First-principles data

At the PBEsol level, BaSrScNbO6 in Cm, No. 8 (-0.5% biaxial strain in the (001) plane) shows an energy relative to the unstrained cell of 0.623 meV/atom and a mean in-plane stress, positive in tension of -1.504 GPa.
According to r2SCAN+rVV10, Ge2S3 in R-3, No. 148 (-2% uniaxial strain along [0001]) has an energy relative to the unstrained cell of 0.355 meV/atom and a uniaxial stress, positive in tension of -0.294 GPa.
At the r2SCAN+D3(BJ)-ATM level, rhombohedral ZnIn2S4 in R3m (+1.5% biaxial strain in the (0001) plane, other dimensions held) shows an energy relative to the unstrained cell of 4.904 meV/atom and a mean in-plane stress, positive in tension of 2.231 GPa.
According to PET-OMAD-S+D3(BJ) (machine-learned potential), InGa4PAs4 in R3m, No. 160 (+0.75% biaxial strain in the (0001) plane) has an energy relative to the unstrained cell of 1.045 meV/atom and a mean in-plane stress, positive in tension of 1.013 GPa.